HSE06 predicts that a missing O atom adjacent to Sn incorporated on the Hf sublattice in monoclinic hafnium(IV) oxide (P2$_1$/c, no. 14) (O site in a shell of 3 Hf, mean radius 2.08 Å, charge states +2 and +1 with net moments of 0 μB and 1 μB respectively, the +2 state being metastable) (remark: one charge is never the lowest (negative U); such energies were too low in their lab check) has a vertical emission energy if radiative (electron capture at charge +2) of 1.08 eV and a vertical photoionization energy (electron release from charge +1) of 4.01 eV.